Calculations on Bi2Sr3 in R-3c with PBEsol yield a calculated lowest direct bandgap of 0.542 eV.
With HSE06, we obtain for ordered In0.2Ga0.8P0.2As0.8 in R3m a calculated lowest direct bandgap of 0.938 eV.